DFT (r2SCAN) gives iridium-193 Mössbauer spectra of Ca2NiIr3 [R-3m] a quadrupole splitting ΔEQ of Ir of -3.05 mm/s, a zz component of the Ir electric-field-gradient tensor in its principal axis system of -18.7 ×10²¹ V/m² and an Ir quadrupolar asymmetry parameter ηQ of 0.60.
r²SCAN shifted to the HSE06 gap gives FrAlH2 [Cmcm] a direct absorption coefficient at 589 nm of 12 per μm.
DFT (r2SCAN) predicts that Ta4Nb4Pt [I4/mmm] has a zz component of the Ta electric-field-gradient tensor in its principal axis system of 2.64 ×10²¹ V/m², an unsigned quadrupole coupling constant (QCC) of Ta of 202 MHz and a highest ν_NQR(Ta) of 43.3 MHz.
r²SCAN+rVV10 with HSE06 band edges gives a film of orthorhombic BiInO3 (010) on zinc-blende ZnTe (110) (remark: this method missed its lab check) a conduction band offset Ec(BiInO3) − Ec(ZnTe) of -0.02 eV.